Computed values

Formula & Case & Functional & Remark & Energy change from the stoichiometric interface (relative to F2 at 0 K, uncorrected) [eV per F added] \\
\hline
a shorted capacitor of polar (Pca21) HfO2 (111) between Ru(0001) electrodes & 6 cation planes thick, hcp Ru strained to fit the film, abrupt single-domain model, polarization counted from cubic fluorite, with 1/2 F added for each outermost cation at its top interface, polarized toward the top interface & RPBE on r²SCAN+rVV10 geometries & not checked against measurements; includes any change in the interface's reconstruction & -3.19 \\